DFT results

- Ga4AlP3As2 [Imm2]: DFT (PBE) ΔHf -0.4 eV per atom